PET-OMat-S (machine-learned potential) run on KCs3BrICl2 (P4/mmm, no. 123), applied [001]–[100] shear of +4.5% finished: strain energy = 1.087 meV atom⁻¹, σ_shear = 0.163 GPa
GFN1-xTB (tight binding) run on Ge7Si (C2/m), -0.5% biaxial strain in the (001) plane finished: strain energy = 0.505 meV atom⁻¹, average in-plane normal stress (+ tensile, − compressive) = -0.669 GPa
DFT-PBE run on Ba3Cd2Sb4 (C2/m, no. 12), +1% strain applied along the [010] axis finished: strain energy = 0.371 meV atom⁻¹, σ_uniaxial (tensile > 0) = 0.373 GPa
MACE-MPA-0 (machine-learned potential) run on SrPbRu2O6 (Amm2), +1.6% biaxial strain in the (001) plane finished: strain energy = 4.224 meV atom⁻¹, average in-plane normal stress (+ tensile, − compressive) = 3.339 GPa